Formula & Case & Functional & Remark & Result \\
\hline
amorphous InGaZnO_x (In/Ga/Zn molar ratio 2/3/1) & O atom (bonded to 3 In and 1 Ga; 3.01 Å from the defect) at an O vacancy (charge 0; the missing O was bonded to 2 In and 2 Ga; nearest metals Ga at 1.7 Å, In at 1.9 Å, Ga at 2.6 Å, In at 2.7 Å and Ga at 3.6 Å) & r²SCAN & such values missed their lab check; a learned potential made the glass & ¹⁷O quadrupolar coupling constant C_Q -3.24 MHz; EFG tensor asymmetry 0.53 \\
amorphous InGaZnO_x (In/Ga/Zn molar ratio 1/4/1) & O atom (bonded to 3 Ga; 3.75 Å from the defect) at an O vacancy (charge +2; the missing O was bonded to 3 Ga; nearest metals Ga at 2.4 Å, Ga at 2.7 Å, Ga at 2.9 Å, Ga at 3.3 Å and Ga at 3.5 Å) & r²SCAN & such values missed their lab check; a learned potential made the glass & ¹⁷O quadrupolar coupling constant C_Q 6.12 MHz; EFG tensor asymmetry 0.23 \\
non-crystalline InGaZnO4 formed by cooling at 3 kelvin per picosecond & O atom (bonded to 1 In, 1 Ga and 1 Zn; 3.46 Å from the defect) at an O vacancy (charge 0; the missing O was bonded to 1 In, 1 Ga and 1 Zn; nearest metals Zn at 1.5 Å, In at 1.6 Å, Ga at 2.6 Å, Ga at 3.3 Å and In at 3.7 Å) & HSE06 on r2SCAN geometries & such values missed their lab check; a learned potential made the glass & ¹⁷O quadrupolar coupling constant C_Q 5.90 MHz \\
amorphous In-Ga-O with In:Ga = 1:1 & O atom (bonded to 2 In and 1 Ga; 3.54 Å from the defect) at interstitial H (charge +1; as a hydroxyl; nearest metals Ga at 2.4 Å, Ga at 2.5 Å, Ga at 2.5 Å, Ga at 2.6 Å and In at 3.2 Å) & r²SCAN & such values missed their lab check; a learned potential made the glass & ¹⁷O quadrupolar coupling constant C_Q 7.01 MHz; EFG tensor asymmetry 0.19 \\
amorphous InGaZnO_x (In/Ga/Zn molar ratio 5/1/3) & O atom (bonded to 2 In, 1 Ga and 1 Zn; 2.28 Å from the defect) at interstitial H (charge -1; as a hydroxyl; nearest metals Zn at 2.5 Å, Zn at 2.8 Å, In at 2.8 Å, In at 2.8 Å and Zn at 2.8 Å) & HSE06 on r2SCAN geometries & such values missed their lab check; a learned potential made the glass; it may ionize in a larger cell; metals trap two of the electrons, and in HSE06 such forms are almost never as stable as charge +1; includes a lasting rearrangement of the glass & ¹⁷O quadrupolar coupling constant C_Q -1.75 MHz \\
amorphous In-Zn-O with In:Zn = 1:3 & O atom (bonded to 1 In and 3 Zn; 3.61 Å from the defect) at an O vacancy with one H 2.5 Å away (charge -1; as H on metal; the missing O was bonded to 1 In and 3 Zn; the metals nearest to the vacant site are Zn at 1.5 Å, Zn at 1.7 Å, In at 2.1 Å, Zn at 2.1 Å and Zn at 3.1 Å) & HSE06 on r2SCAN geometries & such values missed their lab check; a learned potential made the glass; it may ionize in a larger cell; metals trap two of the electrons, and in HSE06 such forms are almost never as stable as charge +1 & ¹⁷O quadrupolar coupling constant C_Q 3.25 MHz \\
amorphous In-Zn oxide (In:Zn = 2:1) & O atom (bonded to 2 In and 2 Zn; 3.61 Å from the defect) at an O vacancy with one H 3.3 Å away (charge -1; as H on metal; the missing O was bonded to 3 In and 1 Zn; the metals nearest to the vacant site are In at 1.8 Å, In at 1.9 Å, In at 2.0 Å, In at 3.4 Å and In at 3.5 Å) & LAK on r2SCAN geometries & such values missed their lab check; a learned potential made the glass; metals trap two of the electrons, and in HSE06 such forms are almost never as stable as charge +1 & ¹⁷O quadrupolar coupling constant C_Q -4.34 MHz \\
amorphous In-Zn oxide (In:Zn = 1:2) & O atom (bonded to 1 In and 3 Zn; 3.23 Å from the defect) at an O vacancy (charge 0; the missing O was bonded to 3 In and 2 Zn; nearest metals Zn at 1.6 Å, In at 1.9 Å, In at 2.4 Å, Zn at 2.4 Å and In at 2.7 Å) & r²SCAN & such values missed their lab check; a learned potential made the glass; includes a lasting rearrangement of the glass & ¹⁷O quadrupolar coupling constant C_Q 1.93 MHz; EFG tensor asymmetry 0.14 \\